Computed values

* Al5Cu2Ti (space group I4/mmm): MACE-MPA-0 (machine-learned potential) elastic constant C44 72.45 GPa, Poisson's ratio (Hill average) 0.279, longitudinal speed of sound in a polycrystal 6.737 km/s, transverse speed of sound in a polycrystal 3.729 km/s, elastic Debye temperature 509.0 K
* AgCo7 (space group Fmm2): EAM (force field) lowest optical phonon at the zone centre (negative if imaginary) 99.47 cm⁻¹
* PbSn5Se8 (space group C2/m): HSE06 calculated band gap 0.00 eV
* MoTi2ZrN4 (space group R3m), biaxially strained by -1.5% in the (0001) plane: LDA calculated band gap 0.00 eV
* Co4ZnMgS8 (space group F-43m), biaxially strained by -1% in the (111) plane: r²SCAN energy relative to the unstrained cell 2.417 meV/atom, mean in-plane stress, positive in tension -2.280 GPa
* Ge2HfZrO6 (space group Pm): HSE06 lattice constant a 4.132 Å, lattice constant b 5.780 Å, lattice constant c 5.912 Å, density 6.011 g/cm³, mean distance to the nearest neighbour 1.975 Å, β of the conventional cell 91.77 °
* Ni3PO7 (space group R3m): PBEsol (remark: not the ground state; doubtful) density 4.607 g/cm³, mean distance to the nearest neighbour 1.678 Å, lattice constant a 7.852 Å, lattice constant c 6.461 Å, mean distance from the Ni site to its 5 nearest neighbours 1.882 Å
* ZrSeS (space group P-4m2), +0.5% [100] uniaxial strain: N12 volume 24.0 Å³ per atom